Compound & Space group & Functional & Formation energy from the elements [eV/atom] & experiment \\
\hline
MnS2 & P-4m2 & GGA-PBE & -0.26 & MnS2 (hauerite, Pa-3): formation enthalpy -223.8 kJ/mol (298 K) \\
Na$_{2}$FeO$_{3}$ & Cmc2$_{1}$, #36 & r2SCAN+U & -1.58 & - \\
LaBr$_{2}$Cl & P2$_{1}$/m, #11 & r2SCAN+rVV10 & -2.49 & - \\
Cs$_{2}$Cd$_{3}$Te$_{4}$ & P4$_{2}$/mcm, #132 & r2SCAN+rVV10 & -0.85 & - \\
Cu$_{4}$VSeCl$_{6}$ & F-43m, #216 & r2SCAN+U & -0.79 & - \\
ZrGeSi & I4$_{1}$/amd, #141 & r²SCAN & -0.64 & - \\
Ti2TcCu & Fm-3m & r²SCAN & -0.34 & - \\
germanium nitride (Ge$_{3}$N$_{4}$) & I-43d, #220 & r²SCAN & -0.11 & Ge3N4 (phase not stated): formation enthalpy -68.2 kJ/mol (298 K) \\
TaPt & Pmma & GGA-PBE & -0.62 & - \\
zirconium digermanide (ZrGe$_{2}$) & Cmcm, #63 & r²SCAN & -0.63 & - \\
Sc$_{2}$Ir$_{6}$B$_{3}$ & R-3m, #166 & GGA-PBE & -0.49 & - \\
NaCaBi & F-43m, #216 & r2SCAN+rVV10 & -0.81 & - \\
TaVO$_{5}$ & Pnma, #62 & r2SCAN+U & -2.79 & - \\
Na(HF)$_{2}$F·H$_{2}$O & C2/m, #12 & r2SCAN+rVV10 & -1.80 & - \\
AgGa$_{5}$Te$_{8}$ & P-42m, #111 & r2SCAN+rVV10 & -0.35 & - \\
CsLuCdTe$_{3}$ & Cmcm, #63 & GGA-PBE & -1.05 & - \\